Within r2SCAN, Ca4PBr5 (C2/m) (remark: without LO-TO splitting) is found to have a highest zone-center phonon of 283 cm-1.
ordered Sn0.75Ge0.25Se (Cm) was studied in PBEsol (remark: without LO-TO splitting), where its highest zone-center phonon equals 225 cm-1.
Within r²SCAN+D3(BJ), TaBrCl (P3m1) (remark: doubtful: the cells may be in different spin or electronic states, so their differences needn't come from the stated change; without LO-TO splitting) is found to have a highest zone-center phonon of 283 cm-1.
RhCu2In (P4/mmm) was studied in HSE06 (remark: without LO-TO splitting), where its highest zone-center phonon equals 219 cm-1.
BaPdCdGa (R3m) (-2% uniaxial strain along [0001]) was studied in PET-OMAD-S (machine-learned potential) (remark: without LO-TO splitting), where its highest zone-center phonon equals 173 cm-1.
tin sesquisulfide (Sn2S3) (P-3m1) (at the lattice parameters of Sn2Se3) was studied in r²SCAN+rVV10 (remark: without LO-TO splitting), where its highest zone-center phonon equals 264 cm-1.
Within HSE06, MoGeO2 (C2/m) (ε_biax = -1% in the (010) plane) (remark: doubtful; without LO-TO splitting) is found to have a highest zone-center phonon of 600 cm-1.
InAl3P2Sb2 (R3m) (+1.5% biaxial strain in the (0001) plane) was studied in HSE06 (remark: without LO-TO splitting), where its highest zone-center phonon equals 434 cm-1.
Within SevenNet-0 (machine-learned potential), BaLaPt2Bi2 (P-3m1) (at the lattice parameters of BaLaNi2Bi2) (remark: without LO-TO splitting) is found to have a highest zone-center phonon of 146 cm-1.
Within Hartree-Fock+SOC, Ca2AlSbO6 (C2/m) (remark: without LO-TO splitting) is found to have a highest zone-center phonon of 904 cm-1.
Within LDA, Sb2Se2Te (R-3m) (remark: without LO-TO splitting) is found to have a highest zone-center phonon of 191 cm-1.
Within vdW-DF-cx, 2H-tungsten ditelluride (P6_3/mmc) (+0.8% axial strain in the [0001] direction) (remark: without LO-TO splitting) is found to have a highest zone-center phonon of 245 cm-1.
Within BEEF-vdW, Ti3Sn (Pm-3m) (ε_biax = -0.8% in the (001) plane) (remark: without LO-TO splitting) is found to have a highest zone-center phonon of 245 cm-1.
Within PBEsol, Be2PbZnTe4 (P3m1) (remark: without LO-TO splitting) is found to have a highest zone-center phonon of 436 cm-1.
AuAg2In (I4/mmm) was studied in r2SCAN (remark: without LO-TO splitting), where its highest zone-center phonon equals 143 cm-1.
Within r2SCAN, Zn2Hg2SSeTe2 (Cmm2) (remark: without LO-TO splitting) is found to have a highest zone-center phonon of 253 cm-1.
BaScGaTe4 (P-42m) was studied in PBEsol (remark: without LO-TO splitting), where its highest zone-center phonon equals 259 cm-1.
Within PBEsol, Rb2Mg2PBi (P4mm) (remark: without LO-TO splitting) is found to have a highest zone-center phonon of 285 cm-1.
Within PBEsol, ZrNi2P2 (P-3m1) (remark: without LO-TO splitting) is found to have a highest zone-center phonon of 384 cm-1.
Within PET-OMAD-S (machine-learned potential), Ag2CdSiSTe3 (Cm) (remark: without LO-TO splitting) is found to have a highest zone-center phonon of 447 cm-1.
In5P2AsN2 (R3m) was studied in PBEsol (remark: without LO-TO splitting), where its highest zone-center phonon equals 522 cm-1.
Within PBEsol, WFe (Cmmm) (remark: without LO-TO splitting) is found to have a highest zone-center phonon of 247 cm-1.
Within PBEsol, yttrium pyrogermanate (Y2Ge2O7) (C2/m) (remark: without LO-TO splitting) is found to have a highest zone-center phonon of 934 cm-1.
SrLa2Te2F4 (I4/mmm) was studied in HSE06 (remark: without LO-TO splitting), where its highest zone-center phonon equals 357 cm-1.
ordered Sn0.5Si0.5O2 (I-4) (pressurized to 7.5 GPa) was studied in PBEsol (remark: without LO-TO splitting), where its highest zone-center phonon equals 928 cm-1.
Within r2SCAN, NaAg4Cl5 (I4/mmm) (+1.5% axial strain in the [001] direction) (remark: without LO-TO splitting) is found to have a highest zone-center phonon of 198 cm-1.
InBNP (R3m) (at 15 GPa) was studied in r2SCAN (remark: without LO-TO splitting), where its highest zone-center phonon equals 1021 cm-1.
Cs2PbMnBr6 (P-3m1) was studied in HSE06 (remark: without LO-TO splitting), where its highest zone-center phonon equals 178 cm-1.
Within r2SCAN, BaSr3Ag4Sb4 (C2/m) (remark: without LO-TO splitting) is found to have a highest zone-center phonon of 161 cm-1.
Within r2SCAN, Li2HfP2 (P-3m1) (remark: without LO-TO splitting) is found to have a highest zone-center phonon of 431 cm-1.
ZnCdSn2P3As (P1) (+2% biaxial strain in the (001) plane, other dimensions held) was studied in HSE06 (remark: without LO-TO splitting), where its highest zone-center phonon equals 333 cm-1.
InBiSnS (R3m) was studied in PET-OMat-S (machine-learned potential) (remark: without LO-TO splitting), where its highest zone-center phonon equals 224 cm-1.